DFT results

1. MgMn₆Ge₆ (magnesium manganese germanide) (Cmmm, no. 65): DFT (r2SCAN) shear modulus G 58 GPa, elastic modulus 138 GPa
2. trirutile Al₂TeO₆, (101)-oriented surface: r2SCAN+rVV10 semilocal IP 7.38 eV, CBM depth below vacuum (semi-local functional) 4.28 eV
3. ScWC₂ (scandium tungsten carbide) (P6₃/mmc, no. 194), (10-12)-oriented surface: DFT (r2SCAN) γ_surf 1.97 J/m²
4. ZnBeSe₂ (zinc beryllium selenide) (I-42d, no. 122): hybrid DFT (HSE06) theoretical energy gap 3.61 eV
5. PSeBr (P2₁/c, no. 14): r2SCAN+rVV10 volume 27.6 Å3/atom
6. Ni4In2N (I41/amd), interstitial H: DFT (r2SCAN) E_bind (single H interstitial) -0.35 eV, lattice volume expansion due to a single hydrogen interstitial 21.3 Å^3, change in total magnetic moment of the cell on adding one H atom 0.00 μB
7. Bi₂Sb₃As₃O₁₂ (P-1, no. 2): DFT (r2SCAN) calculated density 5.89 g/cm^3, energy relative to the most stable decomposition products 15 meV per atom, crystal binding energy relative to isolated atoms 4.09 eV/atom
8. HfSnO₃ (hafnium tin oxide) (P2₁/c, no. 14): DFT (r2SCAN) net magnetization 0.00 Bohr magnetons per atom
9. CaSnSe2 (I41/amd): hybrid DFT (HSE06) theoretical smallest direct band-gap energy Eg,dir 0.53 eV, theoretical band gap including spin-orbit coupling 0.39 eV
10. NaCa6LaCd7As6Se6 (Pm): r2SCAN+rVV10 calculated density 5.11 g/cm^3, crystal binding energy relative to isolated atoms 3.58 eV/atom
11. CsInRu(CN)6 (F-43m): DFT (r2SCAN) volume 20.6 Å3/atom
12. Ac₃InN (actinium indium nitride) (Pm-3m, no. 221): DFT (r2SCAN) calculated density 8.74 g/cm^3, energy relative to the most stable decomposition products -81 meV per atom, crystal binding energy relative to isolated atoms 4.40 eV/atom, electronic density of states at the Fermi level N(EF) 0.39 per eV per atom
13. CdTi₄(AsO₄)₆ (P2₁/c, no. 14): DFT (r2SCAN) formation energy -2.00 eV/atom
14. Fe₉Si₁₂B₃O₄₀NH₈ (Cm, no. 8): r2SCAN+U+rVV10 (remark: the magnetic order is undecided) net magnetization 0.49 Bohr magnetons per atom
15. LaNiSi₂ (lanthanum nickel silicide) (Cmcm, no. 63): revTPSS calculated density 6.00 g/cm^3, electronic density of states at the Fermi level N(EF) 0.45 per eV per atom
16. Ca-Hg-In compound Ca₂Hg₅In (Amm2, no. 38), (001)-oriented surface: DFT (r2SCAN) (remark: on the CaIn side of (001), C next to Ca, O to Ca and In) Ea(CO₂(g) dissociative adsorption, r2SCAN) 0.38 eV, kinetic barrier to dissociation of surface-bound CO₂ with the r2SCAN meta-GGA 1.05 eV, transition-state energy ETS for dissociative adsorption of CO₂ (r²SCAN) 0.38 eV, energy of dissociatively adsorbed CO₂ with adjacent fragments, using the r²SCAN functional 0.12 eV
17. Hf₂TiC₂ (hafnium titanium carbide) (C2/m, no. 12): DFT (r2SCAN) formation energy -0.87 eV/atom
18. tricobalt tetraselenide (P-3m1, no. 164): r2SCAN+rVV10 net magnetization 0.00 Bohr magnetons per atom
19. Pr₄Ru₃Rh₁₂Hg₉B₈ (Cmmm, no. 65): DFT (r2SCAN) calculated density 11.27 g/cm^3, energy relative to the most stable decomposition products 28 meV per atom, electronic density of states at the Fermi level N(EF) 0.34 per eV per atom
20. InRe₃N₆ (indium rhenium nitride) (P6₃22, no. 182): DFT (r2SCAN) volume 11.8 Å3/atom
21. Lu8O11 (P-1): DFT (r2SCAN) bulk elastic modulus 148 GPa
22. Mn₄TiN₅ (manganese titanium nitride) (I4/mmm, no. 139), neutral N vacancy, N-rich: DFT (r2SCAN) defect formation enthalpy ΔHf 0.63 eV
23. Cu16ZnGa6ZrB8S32 (P-4): r2SCANh volume 16.4 Å3/atom
24. NbO(PO4) (P21/c): DFT (r2SCAN) net magnetization 0.00 Bohr magnetons per atom
25. Zr₂NbCo₄Ge₂Si₂ (Immm, no. 71): DFT (r2SCAN) volume 14.1 Å3/atom
26. Ag₃₂BiO₁₆N₁₅S₈ (P1, no. 1): r2SCANh volume 15.5 Å3/atom
27. Na4Pt3Bi2 (P-62m), face: (0 0 1): a learned potential, on slabs that it relaxed and DFT didn't mean surface energy γ of the equilibrium morphology (slabs relaxed by ML force field, not by DFT) 0.70 J/m², fractional contribution of the dominant facet family to the Wulff surface area, using MLFF-relaxed rather than DFT-relaxed slabs 31 %, flatness of the equilibrium crystal shape from slabs relaxed with a machine-learning potential rather than DFT 1.14, elongation of the Wulff polyhedron based on surface slabs relaxed by a machine-learned force field instead of DFT 1, Wulff particle sphericity Ψ (surface slabs relaxed by a machine-learning force field, not DFT) 0.96, area fraction of {001} facets in the Wulff shape (MLIP-relaxed slabs, no DFT relaxation) 12 %
28. Sr₁₆PdSn₇O₃₂ (strontium palladium tin oxide) (P2/m, no. 10): r2SCANh theoretical band gap including spin-orbit coupling 3.28 eV, calculated density 5.80 g/cm^3, energy relative to the most stable decomposition products 8 meV per atom
29. Zr₆GeN₂Te (Pmmn, no. 59), face: (0 0 1): DFT (r2SCAN) A({001})/A_total from the Wulff construction 30 %
30. NbWO₄ (niobium tungsten oxide) (P-1, no. 2): DFT (r2SCAN) shear modulus G 110 GPa, elastic modulus 291 GPa
31. PbMg2O4 (P4122): hybrid DFT (HSE06) volume 12.2 Å3/atom
32. carborundum (P6₃, no. 173): DFT (r2SCAN) interband spacing to the next-higher band at the electron band edge 0.70 eV, minimum VB1–VB2 splitting over states near the VBM 0.00 eV, hole effective mass in the lightest direction 0.50 mₑ, maximum eigenvalue of the hole effective-mass tensor 3.44 mₑ, splitting between the spin-up and spin-down valence band maxima 0.00 eV, energy separation between the highest and second-highest valence bands at the VBM k-point 0.07 eV; vs experimental value: SiC (phase not stated): hole mass 1 m_e